DFT results

## free-standing (001) slab of monoclinic (P21/c) Hf0.5Zr0.5O2 with 6 cation layers, alternating Hf/Zr layers, coverage of 4 H2O per 27 Å² surface cell on each side
HSE06 on r2SCAN+rVV10 geometries results
remark: the same calculation in r2SCAN+rVV10 missed its lab check
surface energy per unit area (mean of both faces, relative to the crystal and free H2O at 0 K): -0.7 J m-2

## a-In–Ga–Zn–O with cation ratio In:Ga:Zn = 3:1:2, O atom (bonded to 3 In and 1 Ga; 1.85 Å from the defect) at interstitial H (charge -1; as a hydroxyl; nearest metals Ga at 2.4 Å, Ga at 2.5 Å, In at 2.6 Å, In at 2.7 Å and Zn at 3.2 Å)
r²SCAN results
remark: not checked against measurements; a learned potential made the glass; it may ionize in a larger cell; metals trap two of the electrons, and in HSE06 such forms are almost never as stable as charge +1; without the cell's charged background, about 0.2 eV higher per unit of positive charge; with the core hole its sign may differ
initial-state O 1s core-level binding energy shift relative to the O average in the defect-free film: 0.46 eV
O 1s binding energy shift without final-state effects, relative to the same atom in the absence of the defect: -0.34 eV

## TiSi (Pnma), additional atom of titanium, kick-out configuration on an Si site
RPBE results
remark: it's magnetic in only some functionals
local magnetic moment of the Ti defect atom, positive when parallel to the cell's total moment: 0.00 μB

## Ge (Fd-3m) with O on 1.56% of the Ge sites (6.8×10²⁰ cm⁻³), periodic array of neutral dopants, at the undoped r2SCAN lattice, site symmetry mm2, no spin-orbit coupling, conduction band edge taken at L
LAK on r2SCAN geometries results
remark: not checked against measurements; another form is close in energy, and other methods may prefer it
doping-induced shift of the lowest VBM-derived level: -0.267 eV
spectral weight in the lowest-energy level arising from valence band edge splitting: 16 %
valence band edge shift due to doping (second split component from the bottom): -0.156 eV
spectral weight of the second-lowest sublevel of the split valence band edge: 29 %
doping-induced shift of the third-lowest split valence band edge level: -0.018 eV
third-lowest split VB-edge level spectral weight: 28 %

## 2H-MoSe2, molybdenum-site bismuth (Bi_Mo)
DD-RSH-CAM results
remark: a charge may not be stable; this method missed its lab check
highest thermodynamically stable charge state: 1 e
lowest thermodynamically stable charge state: -2 e

## diffusion of the interstitial B along the (101)[010] symmetric tilt grain boundary in θ-CuAl2
r²SCAN results
remark: not checked against measurements; a lower structure of the clean boundary exists
segregation energy relative to the same defect in bulk CuAl2 (negative = favourable): -0.39 eV

## electron-impact dissociative ionization of gaseous Pt(NH2)(acac) to Pt(NH2)⁺ and neutral acac, with 2 electrons leaving, acac: acetylacetonato
PBE0-D3(BJ)//ωB97X-D3(BJ) results
remark: not checked against measurements
E_th (thermochemical, 0 K): 11.91 eV

## Si DB backed by three Si atoms near the Si(001)/HfO2 interface, 0.6 Å into the Si from interface 1, the upper (001) face of Si against HfO2, total charge 0, reaction: Si• + NH3 → Si-NH2 + H
HISS results
remark: one path at one site in one model; the bonds that change differ from those named; the released atom ends up bonded, not free; the products have a lower arrangement; not checked against measurements
back-reaction barrier, E_b,rev: 0.85 eV

## SiMe3Cl adsorbed on α-quartz SiO2(0001) with 9.7 F per nm², non-dissociative adsorption, θ = 0.70 nm⁻²
r2SCAN+rVV10 results
remark: not checked against measurements
binding energy to the surface (negative if bound): -0.33 eV

## the reaction N2O* → NO* + N* on Ir(111) precovered with 1.9 (Cp) per nm², 1.61 nm² cell
harmonic transition-state theory on r2SCAN+rVV10//rev-vdW-DF2 results
remark: the same calculation in rev-vdW-DF2 missed its lab check on clean surfaces' barriers; the layer rearranges into a lower form than its reference; the layer has a lower arrangement that the search missed; the barrier may be too high, as the path starts above the reactants' lowest state; counts from the reactant's rearranged layer; the top may be too high, as its layer is in a higher form than the reactant's
200 °C forward rate constant, log10(k/s⁻¹): 4.7
300 °C forward rate constant, log10(k/s⁻¹): 6.2
400 °C forward rate constant, log10(k/s⁻¹): 7.3

## hydroxylated hexagonal La2O3(0001) surface with 10.0 OH/nm², band of the bend of OH bonded to two La (mixed with the bend of OH bonded to three La; the 3rd highest in wavenumber of 3 such; one mode per cell) at the reacting site before the step O-H* + HfCl4 → O-HfCl3* + HCl, cell area 1.2 nm²
rev-vdW-DF2 results
remark: such values missed their lab check in r2SCAN+rVV10; one of several forms of this termination
harmonic wavenumber: 461 cm-1

## Si DB backed by three Si atoms near the Si(001)/HfSiO4 interface, 0.5 Å into the Si from interface 2, the lower (001) face of Si against HfSiO4, total charge 0, reaction: Si-H + H′2 → Si-H′ + HH′
r2SCAN + transition-state theory with a kT/h prefactor results
remark: one path at one site in one model; the same calculation in HSE06 missed its lab check
base-10 logarithm of the zero-point-corrected forward rate in s⁻¹ at 125 °C: -17.5
base-10 logarithm of the zero-point-corrected forward rate in s⁻¹ at 400 °C: -4.8
common logarithm of the zero-point-corrected back-reaction rate in s⁻¹ at 125 °C: -17.7
common logarithm of the zero-point-corrected back-reaction rate in s⁻¹ at 400 °C: -5.0

## 4H-SiC(000-1), with one H on each top C atom, after adsorbing 6.1 HCl per nm², reaction HCl(g) → HCl(surface, split or whole), 0.98 nm² cell
rev-vdW-DF2//r2SCAN+rVV10 results
remark: r2SCAN+rVV10 missed its lab check on metals; a rebuilt layer, which a real surface needn't reach; on the hexagonally stacked one of this polytype's two terraces
mean ΔE_rxn from zero up to this coverage: -0.57 eV
mean energy of reaction for raising the coverage from 4.1 per nm² to this value: -0.53 eV

## monoclinic HfO2, magnesium–yttrium complex (Mg_Hf–Y_Hf), charge 0, spin 1/2, about C1 symmetry, nucleus: O with 1 O at 1.32 Å, 1 Hf at 2.29 Å and 1 Mg at 2.30 Å, with the most spin
HSE results
¹⁷O Fermi contact term: -41.7 MHz
¹⁷O anisotropic hfi parameter (A∥ − a)/2: -80.6 MHz
net spin within the atom's Voronoi cell: 0.448 electrons
N_s↑ − N_s↓ in the atom's PAW sphere: 0.008 electrons
atomic p spin population ρ_p (PAW sphere): 0.379 electrons

## an O vacancy near the interface of amorphous Al2O3 on β-Ga2O3(-201), 3.1 Å into the amorphous Al2O3 from interface 1
HSE results
remark: one site in one model; one charge is only metastable; a lower structure may be missing; this method missed its lab check
(+2/+1) defect level above E_V of β-Ga2O3: 5.17 eV
(+2/0) defect level above E_V of β-Ga2O3: 4.73 eV

## Mn-doped 4H-SiC (P6₃mc, 3.0×10²¹ cm⁻³, 6.25% of C sites substituted), supercell with periodic neutral dopants, hexagonal site, 4 nearest-neighbour Si, lattice vectors of the undoped host (r2SCAN), site symmetry m, scalar-relativistic (no SOC)
r²SCAN results
remark: not checked against measurements; another form is close in energy, and other methods may prefer it
calculated lowest minority-spin in-gap impurity band centre, E − E_VBM: 0.13 eV
calculated lower edge of the lowest minority-spin in-gap impurity band relative to the VBM: -0.29 eV
calculated top of the lowest minority-spin impurity band in the gap above the valence band edge: 0.40 eV
filling fraction of the lowest-lying minority-spin impurity band within the gap: 100 %
Mn site-projected fraction of the lowest minority-channel impurity band in the gap: 49 %
share of the lowest minority-spin intragap impurity band carried by the host atoms adjacent to the Mn dopant: 21 %

## BCl2I + HI → BClI2 + HCl TS (protolysis, gas phase), on the singlet potential energy surface
ωB97X-D3(BJ) results
imag. freq. (abs. value): 948 cm-1
net charge of the first reactant fragment from Hirshfeld population analysis: -0.15 e

## the aqueous conversion of [WCl(OH)5]²⁻ (octahedral, triplet) to [WOCl(OH)3]²⁻ (trigonal bipyramidal, singlet), balanced by liquid water
r2SCAN-D4/SMD//B3LYP-D4 with no outer waters results
remark: not checked against measurements
standard Gibbs free energy change at 25 °C: 56.2 kJ mol⁻¹

## HfO2 (polar orthorhombic Pca2₁) doped with Sc on 6.25% of the cation sublattice and charge-balanced by vacancies on 1.56% of O sites, biaxially strained (+3%) (111) film, single Hf30Sc2O63 SQS, coherent polarization reversal, O-crossing path through Pbcm (cation planes traversed)
r²SCAN results
remark: not checked against measurements
polarisation switching barrier: 194.9 meV per formula unit
energy difference between the reversed and initial states at fixed dopant positions: -4.9 meV per formula unit
spontaneous polarisation along c, taken as half the switched charge: 76.6 μC/cm²

## rutile TiO2 (P42/mnm), W on Ti's site, net spin 0 μB at charge +2 and 1 μB at charge +1
DD-r2SCAN results
remark: depends on the cell's size; the host also self-traps holes; such values missed their lab check
E_em for hole capture at q = +1 (vertical, if radiative): 2.03 eV

## beta-Ga2O3 (C2/m), Al on Ga's site next to Mg on Ga's site, charge 0, spin 1/2, on the Ga site with 6 O at a mean 2.00 Å and the Ga site with 6 O at a mean 2.00 Å, about C1 symmetry, nucleus: O with 2 Ga at 1.86 Å and 1 Al at 1.88 Å, 2.65 Å from the atom with the most spin
DD-PBE0 on HSE06 geometries results
¹⁷O Fermi contact term: -9.30 MHz
¹⁷O anisotropic hfi parameter (A∥ − a)/2: -8.33 MHz
¹⁷O quadrupole coupling constant: 5.91 MHz
net spin within the atom's Voronoi cell: 0.045 electrons

## In2O3 (amorphous), reaction In-O + H2 → In-H + H-O of one molecule with one In-O bond, product, typical 2.24 Å bond, attacked In [6 O], leaving O [4 In, 97°, 99° and 111° to the bond]
r2SCAN+rVV10 results
remark: a learned potential made the glass; other bonds change too; reducing the cations instead may be far more favourable
In(attacked)–O(leaving) distance: 3.30 Å
internuclear distance r between the target indium and the molecule's hydrogen atom that attacks it: 1.83 Å
r(attacking H···transferred H): 3.03 Å
separation between the departing oxygen and the hydrogen being transferred: 0.99 Å

## amorphous HfO2 film on amorphous InGaZn4O7, Zn atom (bonded to 3 O at 1.99 to 2.06 Å and 1 N at 2.00 Å; bonded to the added N; 7.0 Å into the amorphous InGaZn4O7 from the interface) at N on O's site with added H (charge 0; 6.8 Å into the amorphous InGaZn4O7 from the interface) in a stack
HSE results
remark: one small model of the interface
ground-state intrinsic atomic orbital charge q_IAO of Zn: 1.49 e

## RuH(PF3)2 adsorbed on Al/Ru-terminated RuAl(110)
rev-vdW-DF2 results
remark: some starts fell apart, so it may be short-lived
internal Ru-H bond length of the adsorbate: 1.69 Å